Formula; Symmetry; System; Functional; Remark; Result
hexagonal GaTe; P63/mmc; As on Te's site; DD-RSH-CAM; -; "transition level above valence band (0/-1) 0.04 eV; transition level below conduction band (0/-1) 1.07 eV"
trigonal BiB2O4F; P3_2, no. 145; N substituting for O, Wyckoff position 3a (0.15, 0.35, 0.6); r²SCAN with HSE06 band edges; -; "transition level above valence band (+1/0) 0.52 eV; transition level below conduction band (+1/0) 5.43 eV; transition level above valence band (0/-1) 2.04 eV; transition level below conduction band (0/-1) 3.91 eV"
cubic TiZrBa2O6; Fm-3m, no. 225; N substituting for O; r²SCAN with HSE06 band edges; -; "transition level above valence band (+3/+2) 1.14 eV; transition level below conduction band (+3/+2) 2.73 eV; transition level above valence band (0/-1) 1.67 eV; transition level below conduction band (0/-1) 2.19 eV"
monoclinic YCN2F; P2_1/m, no. 11; N vacancy, site multiplicity 2, Wyckoff letter e, coordinates 0.56 0.25 0.78; DFT-HSE06; further charges may be stable; "transition level above valence band (+1/0) 3.94 eV; transition level below conduction band (+1/0) 0.62 eV; transition level above valence band (0/-1) 4.31 eV; transition level below conduction band (0/-1) 0.24 eV"
ferroelectric TaLiO3; -; O self-interstitial; DFT-HSE06; -; "transition level above valence band (+1/0) 1.58 eV; transition level below conduction band (+1/0) 3.82 eV; transition level above valence band (0/-2) 2.90 eV; transition level below conduction band (0/-2) 2.51 eV"
tetragonal Al4C2SeS; I-4, no. 82; S vacancy; DFT-HSE06; further charges may be stable; "transition level above valence band (+2/+1) 1.48 eV; transition level below conduction band (+2/+1) 0.81 eV; transition level above valence band (+1/0) 1.63 eV; transition level below conduction band (+1/0) 0.65 eV"
VO(PO4); P4/n; interstitial H; DFT-HSE06; further charges may be stable; "transition level above valence band (+1/0) 1.92 eV; transition level below conduction band (+1/0) 1.18 eV"
baddeleyite-type HfO2; -; In-La pair (In_Hf–La_Hf); DFT-r2SCAN; "the host may rearrange around In_Hf–La_Hf(+2); the host may rearrange around In_Hf–La_Hf(+1); a lower state of In_Hf–La_Hf(+1) may be missing"; transition level above valence band (+2/+1) -0.25 eV
orthorhombic MgGeN2; Pna21; N on Ge's site; DFT-HSE06; -; "transition level above valence band (+1/0) 1.91 eV; transition level below conduction band (+1/0) 2.24 eV; transition level above valence band (0/-1) 3.08 eV; transition level below conduction band (0/-1) 1.06 eV"
monoclinic Ti2In2O7; C2/m, no. 12; Al substituting for Ti; DFT-HSE06; -; "transition level above valence band (+2/+1) 0.95 eV; transition level below conduction band (+2/+1) 3.91 eV; transition level above valence band (+1/-1) 1.30 eV; transition level below conduction band (+1/-1) 3.56 eV"
monoclinic GeSe2O6; P2_1/c, no. 14; O vacancy, site multiplicity 4, Wyckoff letter e, coordinates 0.28 0.16 0.98; r²SCAN with HSE06 band edges; -; "transition level above valence band (-1/-2) 4.68 eV; transition level below conduction band (-1/-2) 1.15 eV"
orthorhombic HgMg2S3; Fdd2, no. 43; Hg-on-Mg antisite, 16b site (0.0, 0.17, 0.5); r²SCAN with HSE06 band edges; further charges may be stable; "transition level above valence band (+2/0) 0.16 eV; transition level below conduction band (+2/0) 2.59 eV"
monoclinic CuLiCO3; P2_1/c, no. 14; Li-on-Cu antisite; r²SCAN with HSE06 band edges; -; "transition level above valence band (0/-2) 2.84 eV; transition level below conduction band (0/-2) 0.72 eV"
LaSb5O12; R-3m; F on O's site, site 18h at 0.12 0.88 0.13; DFT-HSE06; -; "transition level above valence band (+1/-1) 3.63 eV; transition level below conduction band (+1/-1) 1.07 eV"
tetragonal ZnMgTe2; I-42d, no. 122; Te-on-Zn antisite; r²SCAN+rVV10 with HSE06 band edges; -; "transition level above valence band (+2/+1) 0.27 eV; transition level below conduction band (+2/+1) 2.52 eV; transition level above valence band (+1/0) 0.68 eV; transition level below conduction band (+1/0) 2.11 eV; transition level above valence band (0/-1) 1.64 eV; transition level below conduction band (0/-1) 1.15 eV"
rhombohedral Cd4MgTe5; R3m, no. 160; N substituting for Te, Wyckoff position 3a (0, 0, 0.35); r²SCAN+rVV10 with HSE06 band edges; -; "transition level above valence band (0/-1) 0.09 eV; transition level below conduction band (0/-1) 1.69 eV"